Computed values

Q: What does hybrid DFT (HSE06) give for Pb on Si's site in α-quartz SiO2 (space group P3221) (charge +1, spin 1/2, about C1 symmetry, nucleus: Pb with 4 O at 1.97 to 2.21 Å, part of the defect, 2.21 Å from the atom with the most spin) (remark: HSE06, which gave the structure, may spread the hole too far)?
A: The spin-up minus spin-down electron count in the atom's Voronoi cell is -0.005 electrons, the PAW-sphere s spin population of the atom is -0.001 electrons, the p contribution to the site's PAW-sphere spin magnetisation is -0.009 electrons and the d-projected spin magnetization within the atom's PAW sphere is 0.001 electrons.